## Cu2HgSnSeS3 (No. 8)
HSE06+D3 results
net magnetic moment μ: 0.0 μB/atom

## Ta2V3Si (No. 194)
r2SCAN results
net magnetic moment μ: 0.0 μB/atom

## Pr2Ni3Ge5 (No. 72)
PBEsol results
remark: 4f moments left out
net magnetic moment μ: 0.0 μB/atom

## Mn6Si2B (No. 189)
r2SCAN results
net magnetic moment μ: 2.0 μB/atom

## SrAu3Al3 (Pmmn)
r2SCAN results
net magnetic moment μ: 0.0 μB/atom

## Y2Zn5Al3 (No. 72)
r2SCAN results
net magnetic moment μ: 0.0 μB/atom

## Ta2CoSi2 (No. 12)
r2SCAN results
net magnetic moment μ: 0.0 μB/atom

## CaPbAl4O8 (Imm2)
r2SCAN results
net magnetic moment μ: 0.0 μB/atom